DFT results

formula  symmetry  case  theory  remark  result
Ca2OF2  Cmmm  at 1.5 GPa  DFT (r2SCAN)  doubtful  hole effective mass (harmonic mean over directions) 2.635 m_e
Mo2S3Se  No. 156  -3% axial strain in the [0001] direction  GLLB-SC  -  hole effective mass (harmonic mean over directions) 0.654 m_e
CsNaF2  No. 166  (0001) biaxial strain, ε∥ = +1.5%, ε⊥ = 0  DFT (r2SCAN)  doubtful  hole effective mass (harmonic mean over directions) 2.523 m_e
MgCdTe2  No. 156  P = 4 GPa  optB88-vdW  -  hole effective mass (harmonic mean over directions) 0.322 m_e
Sc2InGaSe6  R3  -1% biaxial strain in the (0001) plane  GLLB-SC  -  hole effective mass (harmonic mean over directions) 0.582 m_e
GeC5  P3m1  +2.4% biaxial strain in the (0001) plane, other dimensions held  GFN1-xTB (tight binding)  -  hole effective mass (harmonic mean over directions) 0.718 m_e; total energy per atom referenced to zero strain 20.53 meV atom⁻¹; mean in-plane normal stress in the tension-positive convention 17.13 GPa
WMoS4  No. 160  +1% axial strain in the [11-20] direction  GFN1-xTB (tight binding)  doubtful: it relaxed to a cell whose proportions differ from the given one's by over 8%  hole effective mass (harmonic mean over directions) 0.647 m_e; total energy per atom referenced to zero strain 0.850 meV atom⁻¹; σ (uniaxial, tension positive) 1.584 GPa
GeSi7C8  No. 160  -3% axial strain in the [0001] direction  DFT-PBE  -  hole effective mass (harmonic mean over directions) 0.595 m_e; total energy per atom referenced to zero strain 15.96 meV atom⁻¹; σ (uniaxial, tension positive) -16.02 GPa
LaScTaNbO8  No. 3  -  DFT (r2SCAN)  doubtful  hole effective mass (harmonic mean over directions) 2.196 m_e
GeSiO4  No. 46  P = 3 GPa  DFT-PBE  doubtful  hole effective mass (harmonic mean over directions) 2.028 m_e
Ga2AlSbAs2  Imm2  -  DFT-PBEsol  -  hole effective mass (harmonic mean over directions) 0.084 m_e; Hill-averaged shear modulus GH 36.64 GPa; VRH Young's modulus 92.04 GPa; Poisson's ratio (Voigt–Reuss–Hill average) 0.256; hardness (Vickers, empirical estimate) 5.533 GPa
Zn3HgSe4  No. 6  -  DFT-PBE  -  hole effective mass (harmonic mean over directions) 0.177 m_e